Simulation summary

Compound; Space group; Case; Method; Remark; Change in work of separation per H solute atom vs. the undoped crystal, without surface relaxation [eV]; Ideal cleavage strength (rigid separation, estimated at the opening where the r2SCAN stress peaks) [GPa]; Relative change in peak traction compared with the pure crystal, estimated at the r2SCAN peak opening [%]
Al2O3; R-3c, rhombohedral; cleavage through a sheet of interstitial H in the (01-12) plane, corundum-type structure, 2.05 H per nm² or 1 per 2 primitive cells of the plane, neutral cell, cut between atomic planes 1.35 Å apart, with O outermost on both sides; r2SCAN+rVV10 on r2SCAN geometries; not checked against measurements; -1.21; 41.3; -7.0
Ga2O3; C2/m, monoclinic; cleavage through a sheet of interstitial H in the (100) plane, β-gallia-type structure, axes b < c < a, β = 104°, 5.64 H per nm² or 1 per primitive cell of the plane, neutral cell, cut between atomic planes 1.83 Å apart, with O outermost on both sides; PBEsol on rescaled r2SCAN geometries; not checked against measurements; -0.53; 9.15; -40.7
GaN; P63mc, hexagonal; cleavage through a sheet of interstitial H in the (10-10) plane, wurtzite structure, 6.04 H per nm² or 1 per primitive cell of the plane, neutral cell, cut between atomic planes 1.84 Å apart, with Ga and N outermost on both sides; r2SCAN+rVV10 on r2SCAN geometries; "not checked against measurements; the guests shear the closed cell, which makes the changes in the works too low"; -3.25; 21.2; -45.0